Simulation summary

| Compound | Case | Functional | Remark | ¹⁷O C_Q [MHz] | Quadrupolar asymmetry |
|---|---|---|---|---|---|
| InGaZnO4 in a low-density amorphous state at 5.53 g/cm³ | O atom (bonded to 1 Ga and 3 Zn; 4.00 Å from the defect) at an O vacancy holding two H (charge 0; as two H on metals; the missing O was bonded to 2 In and 1 Zn; nearest metals In at 2.0 Å, Zn at 2.1 Å, In at 2.1 Å, Zn at 3.6 Å and Zn at 3.6 Å) | r²SCAN | such values missed their lab check; a learned potential made the glass | 2.82 | 0.88 |